DFT results

crystal & space group & functional & result \\
\hline
orthorhombic AgCsO & Cmcm, #63 & r2SCAN+rVV10 & heat of formation -0.84 eV/atom \\
rhombohedral AuI$_{2}$Tl & R-3m, #166 & HSE06 hybrid DFT & volume per atom 56.0 Å³/atom \\
layered FeLiO$_{2}$ & - & HSE06 hybrid DFT & calculated VBM–CBM gap 3.23 eV \\
orthorhombic AlLuPt & Pnma, #62 & r2SCAN meta-GGA & calculated VBM–CBM gap 0.00 eV \\
CsBa2GdSe4 & Cmcm & r2SCAN+rVV10 & maximum local magnetic moment 7.00 μ_B; μ_0M_s 0.00 T; E(lowest non-FM order) − E(FM) -1 meV per magnetic atom \\
monoclinic AlCoO$_{6}$Y$_{2}$ & P2$_{1}$/c, #14 & DFT (PBE) & shear modulus 100 GPa; Young's modulus 256 GPa \\
Cu2SiTe3 & Imm2 & HSE06 hybrid DFT & calculated VBM–CBM gap 0.00 eV \\
YRhP & Pnma & DFT (PBE) & calculated VBM–CBM gap 0.00 eV \\